Simulation summary

We ran r2SCAN meta-GGA on Al5P2As2Bi in R3m and found that its density of states within about 0.2 eV of the Fermi energy is 0.045 states/eV per atom.
We ran rSCAN on MgScAu₂ in Fm3̄m, #225 and found that its density of states within about 0.2 eV of the Fermi energy is 0.473 states/eV per atom and its avg. Fermi velocity v_F is 8.104 10⁵ m/s.
When Au₃Pd₂In in P6̄m2, #187 is calculated with AM05, the density of states within about 0.2 eV of the Fermi energy is 0.392 states/eV per atom.
When TiNi₂Si₂ in P4/mbm, #127 (in the MoNi₂Si₂ lattice) is calculated with SOGGA11, the density of states within about 0.2 eV of the Fermi energy is 0.638 states/eV per atom.
When Ta₄Rh in I4/m, #87 is calculated with rev-vdW-DF2, the density of states within about 0.2 eV of the Fermi energy is 0.674 states/eV per atom.
When Ni₂Al in P6̄2m, #189 is calculated with AM05, the density of states within about 0.2 eV of the Fermi energy is 0.649 states/eV per atom.
When PdNiSi₂ in Cm, #8 is calculated with DFT (PBEsol), the density of states within about 0.2 eV of the Fermi energy is 0.430 states/eV per atom, the avg. Fermi velocity v_F is 5.781 10⁵ m/s, the Hill shear modulus is 36.71 GPa, the Young's modulus (Voigt–Reuss–Hill average) is 102.5 GPa, the ħω_p (directional average) is 5.913 eV and the direction-averaged resistivity scaling figure of merit (ρ_0λ) is 9.372 10⁻¹⁶ Ω m².
We ran optB88-vdW on Si₄GeC₃ in P4̄3m, #215 (under biaxial strain of +0.8% in the (001) plane) and found that its density of states within about 0.2 eV of the Fermi energy is 0.102 states/eV per atom, its strain energy is 1.548 meV per atom and its mean in-plane stress (negative in compression) is 2.392 GPa.
When TiNiCuAl in P6̄m2, #187 is calculated with LDA (VWN), the density of states within about 0.2 eV of the Fermi energy is 0.652 states/eV per atom.
We ran r2SCAN meta-GGA on Mo₅Al in Cmmm, #65 (in the Nb₅Al lattice) and found that its density of states within about 0.2 eV of the Fermi energy is 0.960 states/eV per atom, its ħω_p (directional average) is 4.234 eV and its direction-averaged resistivity scaling figure of merit (ρ_0λ) is 10.34 10⁻¹⁶ Ω m².
When Ta₃MoN₄ in P6̄m2, #187 is calculated with AM05, the density of states within about 0.2 eV of the Fermi energy is 0.362 states/eV per atom.
When lanthanum cobalt oxide in Imma, #74 (in the LaAlO₃ lattice) is calculated with r2SCAN meta-GGA, the density of states within about 0.2 eV of the Fermi energy is 0.274 states/eV per atom, the degree of spin polarisation around E_F is -33.95 % and the highest spin magnetic moment among all atomic sites is 1.323 μB.
We ran MS-B86bl on Ti₃ReNi₂ in P4/mmm, #123 and found that its density of states within about 0.2 eV of the Fermi energy is 1.014 states/eV per atom.
When In₃AlPSb₃ in R3m, #160 (in the Ga₃AlPSb₃ lattice) is calculated with DFT (PBEsol), the density of states within about 0.2 eV of the Fermi energy is 0.037 states/eV per atom.
When MgZrZn in P4/nmm, #129 (under biaxial strain of +2.4% in the (001) plane) is calculated with optB88-vdW, the density of states within about 0.2 eV of the Fermi energy is 0.689 states/eV per atom.
We ran HSE06 hybrid DFT on NbPt₂Cu in Pmmm, #47 (in the WPt₂Cu lattice) and found that its density of states within about 0.2 eV of the Fermi energy is 0.390 states/eV per atom and its avg. Fermi velocity v_F is 7.525 10⁵ m/s.